Compound; Space group; System; Theory; Remark; Result
SrPbNiWO6; F-43m; -; PET-OMat-S (machine-learned potential); doubtful: the cell and its end members may not have kept one structure; enthalpy of mixing ΔH_mix from the Fm-3m end members Pb2NiWO6 and Sr2NiWO6 -0.818 meV per atom
(001) Fe surface; Fm-3m; 18.7 Å thick film; DFT (PBEsol); doubtful; "avg. NN distance r_NN 2.379 Å; slab thickness d between the centres of the outermost atoms 16.96 Å; shortest nearest-neighbor distance 2.341 Å"
alpha-LiAlO2; R-3m; (11-20) surface, 14.0 Å film; r2SCAN meta-GGA; -; valence band maximum below the vacuum level 6.1 eV
CoCuSi4; R-3m; (11-20) surface, 3.9 Å film; DFT (PBEsol); -; surface formation energy 1.4 J m-2
HfNbCN; R3m; -; r2SCAN meta-GGA; -; average DOS within approximately ±0.4 eV of the Fermi level 0.315 states/eV per atom
2H-WS2; -; neutral S-on-W antisite defect, in the tungsten-rich limit, using a cell of 24 atoms; optB88-vdW; doubtful: it includes the strain energy of another functional's geometry; energy of formation 7.4 eV
CsKAgSbCl6; F-43m; -; DFT (PBEsol); doubtful: it includes the strain energy of another functional's geometry; enthalpy of mixing ΔH_mix from the Fm-3m end members Cs2AgSbCl6 and K2AgSbCl6 0.388 meV per atom
MnFeRh2; Fm-3m; -; MS2; -; magnetic moment per atom 2.2 μB per atom